Simulation summary

According to hybrid DFT (HSE06), Hf3Si4C7 in R3m has a volume of 13 Å³ per atom.
According to DFT (r2SCAN), BaGa2Sn3 in P6/mmm has a volume of 28 Å³ per atom.